Simulation summary

formula & symmetry & system & functional & remark & result \\
\hline
Ba2CuInO3S & P4/nmm & +4.5% shear strain between [110] and [001] & TPSS & doubtful: the cells may differ in a second way, such as a distortion that only some of them made, so their differences needn't come from the stated change & calculated minimum direct band gap 0.626 eV \\
TaLuN$_2$O & P4mm & pressurized to 10 GPa & HSE12s+SOC & - & cell volume per atom 12.5 Å³ per atom \\